{"compound": "adsorbate-free GaAs(110) at an in-plane lattice strain of −1.5%", "system": "reaction AsH3(g) → AsH2* + H* (dissociative adsorption; AsH2 goes to the Ga atom and H to the As atom) at two bonded surface atoms (bare Ga and bare As), in-plane supercell area 1.31 nm²", "method": "RPBE//r2SCAN+rVV10", "remark": "r2SCAN+rVV10 missed its lab check on barriers", "activation barrier relative to the adsorbed state [eV]": 1.11, "relative energy of the transition state (zero = separated reactants) [eV]": 1.08, "backward reaction barrier [eV]": 0.64}
{"compound": "(2×1)-reconstructed Si(100) surface with each dimer atom capped by a single H", "system": "etch step F2(g) → F (on a further Si) + F (on the site's neighbour Si), with none of the surface's bonds parted (the first reaction of F2 near the Si-Si back bond of (*Si)2(*SiH)SiH; doped with P; P in place of a subsurface Si, two bonds from the site), A_cell = 1.18 nm²", "method": "r2SCAN+rVV10", "remark": "this method missed its lab check on barriers; another bond may react more easily; for very heavy doping, and the dopant's effect is uncertain by about 0.1 eV; no saddle was found", "activation energy Ea referenced to the path's starting point [eV]": 0.00}
{"compound": "α-cristobalite SiO₂(101) with 4.9 single Si-OH groups per nm²", "system": "reaction O-Ni(acac)* + HCOOH → O-Ni(O2CH)* + Hacac (co-reactant's ligand exchange; following O-H* + Ni(acac)2 → O-Ni(acac)* + Hacac; the grafted Ni is bonded to one O and one OH of the surface), in-plane supercell area 1.63 nm²", "method": "r2SCAN+rVV10", "remark": "this method missed its lab check on barriers", "activation barrier relative to the adsorbed state [eV]": 1.03, "relative energy of the transition state (zero = separated reactants) [eV]": -0.28, "energy barrier of the reverse surface reaction, from adsorbed products [eV]": 0.15, "overall reaction barrier, maximum energy rise from any state to a subsequent state, including product desorption [eV]": 2.07}
{"compound": "β-Si3N4(0001) with 6.0 NH2 and 6.0 NH per nm²", "system": "reaction N-H* + ZnMe2 → N-ZnMe* + CH4 (first ligand exchange), 1.50 nm² cell", "method": "RPBE//r2SCAN+rVV10", "remark": "r2SCAN+rVV10 missed its lab check on barriers", "energy barrier relative to the adsorbed reactants [eV]": 1.43, "transition state energy ETS referenced to the non-interacting reactants [eV]": 1.64, "reverse energy barrier from the product state before desorption [eV]": 1.91, "effective barrier with desorption included (largest climb from any state to a later one along the reaction path) [eV]": 1.64}
{"compound": "bare InN(10-10)", "system": "reaction SiH4(g) → SiH3* + H* (dissociative adsorption; SiH3 goes to the In atom and H to the N atom) at two top atoms that face each other across a trough (bare In and bare N), in-plane supercell area 1.61 nm²", "method": "r2SCAN+rVV10", "remark": "this method missed its lab check on barriers; a lower path may exist", "activation barrier relative to the adsorbed state [eV]": 0.46, "relative energy of the transition state (zero = separated reactants) [eV]": -0.01, "max(Ej − Ei) over all states i and later states j of the reaction path [eV]": 0.46}
{"compound": "hydrogen-terminated germanium (111) with one Ge-H bond per top-layer atom", "system": "etch step (*Ge)SiH(OH)2 + HF(g) → *GeH + SiHF(OH)2(g) (HF breaking the last Si-Ge back bond), A_cell = 1.25 nm²", "method": "RPBE//r2SCAN+rVV10", "remark": "r2SCAN+rVV10 missed its lab check on barriers", "activation barrier relative to the adsorbed reactants [eV]": 1.37, "transition state energy ETS referenced to the free reactants [eV]": 1.16, "backward activation energy Ea,b (adsorbed products as reference) [eV]": 2.43}
{"compound": "amorphous Al₂O₃ with a surface F coverage of 7.2 nm⁻²", "system": "etch step *AlF + *O + HF(g) + H2O(g) → *AlF-F + *O-H + H2O(g) (HF splitting its H-F bond over AlF and O, with H2O as the proton's relay), at a site with one Al, initially bonded to F at 1.78 Å and to O at 1.80, 1.88, 1.88 and 1.88 Å, 1.11 nm² cell", "method": "RPBE//r2SCAN+rVV10", "remark": "not checked against measurements; a barrierless path may exist; a higher saddle may lie on the way; a lower path may exist; a surface atom is also pulled from its site; one patch of a glass that a learned potential made; one site of one small amorphous model; the saddle covers only a later part of the step; the surface is metastable, as it has a lower form", "activation energy Ea referenced to the path's starting point [eV]": 0.06, "transition state energy ETS referenced to the free reactants [eV]": -1.75, "effective barrier (largest energy rise from an earlier to a later state along the pathway, including desorption) [eV]": 0.54}
{"compound": "otherwise H-covered 4H-SiC(000-1) with bilayer steps", "system": "reaction BH2* → BH* + H* (decomposition of an adsorbed fragment; the group's H moves to a surface Si atom that is two bonds from its site) at two neighbouring atoms of a step's edge (Si-BH2 and bare Si), 2.62 nm² cell", "method": "HSE06-D3(BJ)//r2SCAN+rVV10", "remark": "r2SCAN+rVV10 missed its lab check on barriers; a higher saddle may lie on the way", "activation energy [eV]": 0.61, "backward reaction barrier [eV]": 0.18}
{"compound": "AlN(11-20), otherwise clean", "system": "reaction H2O(g) + H* → OH* + H2(g) (exchange with a surface group; the molecule's H atom bonds to the surface group's H atom, and the rest of the molecule stays on the surface) at a surface Al atom, A_cell = 1.07 nm²", "method": "RPBE//r2SCAN+rVV10", "remark": "not checked against measurements; a lower path may exist; the saddle may be that of another motion", "energy barrier relative to the adsorbed reactants [eV]": 1.07, "transition state energy ETS referenced to the non-interacting reactants [eV]": -0.37, "reverse energy barrier from the product state before desorption [eV]": 0.05, "effective barrier with desorption included (largest climb from any state to a later one along the reaction path) [eV]": 1.07}
{"compound": "amorphous SiO_x (x = 1.75) in a supercell of composition Si₄₀O₇₀", "system": "reaction Si-O + H2 → Si-H + H-O of one molecule with one Si-O bond, at the bond giving the lowest saddle point located", "method": "r2SCAN on r2SCAN+rVV10 geometries", "remark": "barely checked against measurements; the glass is a bond-switching model; probably about 0.2 eV too low, to judge by coupled cluster on molecules", "Ea (from the molecule's lowest state next to the bond) [eV]": 1.92}
{"compound": "otherwise chlorine-terminated Ge(001) 2x1 surface", "system": "reaction F* + H* → HF(g) (recombinative desorption) at the two atoms of one dimer (Ge-F and Sn-H), in-plane supercell area 2.56 nm²", "method": "HSE06-D3(BJ)//r2SCAN+rVV10 with a ωB97M-V cluster correction", "remark": "r2SCAN+rVV10 missed its lab check on barriers", "activation energy [eV]": 1.85, "energy barrier of the reverse surface reaction, from adsorbed products [eV]": 1.28}
{"compound": "ScF₃(100) at its fivefold site", "system": "ligand transfer F* + SiCl3(CH3) → Cl* + SiFCl2(CH3), which hands Cl to a top Sc atom (originally bonded to 5 F), 1.62 nm² slab cell", "method": "HSE06-D3(BJ)//r2SCAN+rVV10", "remark": "r2SCAN+rVV10 missed its lab check on barriers; the barrier may be largely the molecule's release from another site", "activation barrier relative to the adsorbed state [eV]": 0.37, "apparent activation barrier relative to the separated reactants [eV]": -0.45, "transition-state energy relative to the adsorbed products [eV]": 0.45}